Q: What does r2SCAN+U give for Ca$_{5}$Co$_{3}$Si$_{4}$O$_{16}$ (P-1, #2)?
A: The saturation magnetic polarisation J$_{s}$ is 0.30 T.

Q: What does r2SCAN give for Ti$_{6}$Rh$_{2}$Al (C2/m, #12)?
A: The saturation magnetic polarisation J$_{s}$ is 0.20 T and the spin polarisation at the Fermi level is -2 %.